DFT results

Formula & Space group & System & Theory & Remark & Result \\
\hline
Li$_2$VO$_2$ & P$\bar{3}$m1, no. 164 & - & DFT-r2SCAN & - & volume 8.6 Å³/atom \\
KNbSe$_2$ & P2$_1$/m, no. 11 & - & r²SCAN+rVV10 & - & formation energy -1.16 eV/atom \\
WMoC2 & P-6m2 & (10-12) surface & DFT-r2SCAN & - & surface energy 3.76 J/m2 \\
Cu$_2$ZnNiO$_4$ & P2/c, no. 13 & - & DFT-HSE06 & - & highest vibration at Γ, without the longitudinal shift, in HSE06 605 cm⁻¹; strength of the strongest infrared line in HSE06 1603 km/mol per formula unit; strength per volume of all the infrared lines in HSE06 56.01 km/mol per Å³; share of the strongest infrared line in the strength of all, in HSE06 37 %; frequency of the strongest infrared line in HSE06 437 cm⁻¹ \\
Ti$_3$BN & Cmcm, no. 63 & - & DFT-r2SCAN & - & calculated band gap 0.00 eV \\
CaGe$_2$O$_5$ & Pbam, no. 55 & (111) surface & DFT-r2SCAN & - & surface energy 1.27 J/m2 \\
Tl2PtI6 & P21/c & - & r²SCAN+rVV10, without spin-orbit coupling & - & electron effective mass 0.61 m_e \\
tetragonal Ga2TlNaTe4 & P4/mcc, no. 124 & - & DFT-r2SCAN & - & formation energy -0.59 eV/atom \\
AsP & Fm$\bar{3}$m, no. 225 & - & DFT-r2SCAN & - & formation energy 0.21 eV/atom \\
ZrPo$_2$Te$_3$ & Cmcm, no. 63 & - & optB88-vdW & - & magnetic moment 0.00 μB/atom \\
Sr2Sn2V4WMoO22 & P1 & - & DFT-r2SCAN & - & density 4.42 g/cm³; energy above competing phases 34 meV/atom; cohesive energy 5.74 eV/atom \\
columbite magnesium niobate & - & (110) surface & DFT-r2SCAN & - & surface energy 1.12 J/m2 \\
LaBiAc$_2$ThO$_4$Te & P4mm, no. 99 & temperature: 300 & Boltzmann equation in PET-MAD, on a structure that the potential relaxed and DFT didn't & - & share of the lattice thermal conductivity that is tunnelling between modes at 300 K by the Boltzmann equation in a learned potential 1.48 %; share of the heat-carrying phonons' scattering that is by four-phonon collisions at 300 K by the Boltzmann equation in a learned potential 9.0 %; free path beyond which half of the heat is carried at 300 K by the Boltzmann equation in a learned potential 37.3 nm; lattice thermal conductivity along a at 300 K by the Boltzmann equation in a learned potential 9.54 W/(m K); lattice thermal conductivity along b at 300 K by the Boltzmann equation in a learned potential 9.54 W/(m K); lattice thermal conductivity along c at 300 K by the Boltzmann equation in a learned potential 2.22 W/(m K) \\
2H-YCuO$_2$ & - & temperature: 300 & r²SCAN+U & - & lattice thermal conductivity along c at 300 K by the Boltzmann equation in r2SCAN+U 28.18 W/(m K) \\
rock-salt RaSe & Fm-3m & - & DFT-HSE06 & - & calculated band gap 3.06 eV \\
BeB2S4 & I-4 & - & r²SCAN+rVV10 & - & density 2.69 g/cm³; energy above competing phases 3 meV/atom; cohesive energy 4.79 eV/atom \\
Mg$_6$Be$_{24}$Se$_{25}$S$_5$ & P$\bar{4}$m2, no. 115 & - & r²SCAN+rVV10 & - & volume 18.1 Å³/atom \\
Ti$_2$B$_2$C & R$\bar{3}$m, no. 166 & - & phonons alone in r²SCAN, at 300 K & - & mean free path of electrons at 300 K in r2SCAN 39.8 nm \\
RbBiO2 & C2/c & - & DFT-r2SCAN & - & formation energy -1.47 eV/atom \\
MnTiSiO$_5$ & P$\bar{1}$, no. 2 & - & r²SCAN+U & - & largest atomic moment 4.13 μB; magnetisation 0.00 T; lead of parallel spins over the best other order -0.9 meV per magnetic atom \\
HgGaAlSiAs$_4$ & I$\bar{4}$, no. 82 & temperature: 300, grain: 50 & r²SCAN+rVV10 & - & lattice thermal conductivity along c at 300 K by the Boltzmann equation in r2SCAN 6.53 W/(m K); share of the lattice thermal conductivity in r2SCAN with dispersion forces at 300 K that is left in grains of 50 nm 38 % \\
Ta2S & P4/nmm & - & r²SCAN, for the best-conducting or the mean polarisation & above a zero of ε1 at 2.54 eV that is too damped to count & energy of the lowest plasmon for the best-conducting or the mean polarisation 22.55 eV \\
TiSnCl6 & R3 & - & r²SCAN+rVV10 & - & density 3.15 g/cm³; energy above competing phases 40 meV/atom; cohesive energy 3.63 eV/atom \\
Hf3RuOs2 & P-3m1 & pair: Os Ru & a learned potential, in random cells that it relaxed and DFT didn't & - & ordering energy by a learned potential, in cells that it relaxed and DFT didn't 1 meV per atom \\
Ac2PbSe & R-3m & - & r²SCAN+rVV10 & - & volume 36.3 Å³/atom \\
InSbSeS2 & R-3m & - & optB86b-vdW & - & volume 24.5 Å³/atom \\
Na$_2$Hf$_3$O$_6$(O$_2$) & P2$_1$/m, no. 11 & - & r²SCAN0 & - & magnetic moment 0.00 μB/atom \\
ordered Ba$_{0.5}$Ca$_{0.5}$LaOF$_3$ & P4mm, no. 99 & - & r²SCAN, Reuss's bound at 300 K & - & Reuss bulk modulus at 300 K by r2SCAN 85.4 GPa \\
ferric arsenate (FeAsO$_4$) & Cmmm, no. 65 & - & r²SCAN+U & - & lowest optical vibration at Γ 135 cm⁻¹ \\
delafossite CuRhO$_2$ & - & temperature: 300, mass of: O, mass: 28.0 & Boltzmann equation in the hybrid HSE06, with O's mass set to 28 & - & mean lattice thermal conductivity at 300 K by the Boltzmann equation in HSE06, with one element's mass changed 84.54 W/(m K); lattice thermal conductivity in its best direction at 300 K by the Boltzmann equation in HSE06, with one element's mass changed 89.08 W/(m K); lattice thermal conductivity in its worst direction at 300 K by the Boltzmann equation in HSE06, with one element's mass changed 75.45 W/(m K); ratio of the best direction's lattice thermal conductivity to the worst's at 300 K by the Boltzmann equation in HSE06, with one element's mass changed 1.18; mean lattice thermal conductivity with one isotope of each element at 300 K by the Boltzmann equation in HSE06, with one element's mass changed 86.40 W/(m K); mean width of the phonons, as a share of their frequency, at 300 K by the Boltzmann equation in HSE06, with one element's mass changed 0.42 % \\
strontium metaborate (SrB$_2$O$_4$) & Pbca, no. 61 & - & G₀W₀@r²SCAN (with r²SCAN's spin-orbit coupling added) & - & calculated least direct gap by G0W0 with spin-orbit coupling 8.25 eV; calculated excess of the least direct gap over the band gap by G0W0 with spin-orbit coupling 0.00 eV \\
LiCuCr$_4$Te$_8$ & F$\bar{4}$3m, no. 216 & - & DFT-r2SCAN & - & formation energy -0.49 eV/atom \\